Calculated properties

A Ga dangling bond (backed by three N) (charge +1; 1.0 Å into the GaN from the interface; nearest its centre are Ga at 0.0 Å, N at 1.9 Å and N at 1.9 Å) in a stack of SiO2 on GaN(1-100) was studied in PBEsol on HSE06 geometries (remark: atoms' shifts narrowly missed their lab check; one small model of the interface), where its defect-induced initial-state Ga 2p core-level shift for one atom 0.0 Å from the defect center equals 1.89 eV, its defect-induced initial-state N 1s binding-energy shift for one atom 1.9 Å from the defect center (3rd highest value among 3 site types at that distance) equals 0.91 eV, its defect-induced initial-state N 1s binding-energy shift for one atom 1.9 Å from the defect center (2nd highest value among 3 site types at that distance) equals 1.01 eV, its initial-state ΔBE(N 1s) due to the defect (single atom, highest ΔBE of 3 site types 1.9 Å from defect center) equals 1.13 eV, its mean defect-induced chemical shift of the gallium 2p binding energy (initial state, 2 atoms at 3.0 Å from the defect centre) equals 0.65 eV and its mean defect-induced chemical shift of the gallium 2p binding energy (initial state, 2 atoms at 3.1 Å from the defect centre) equals 0.62 eV.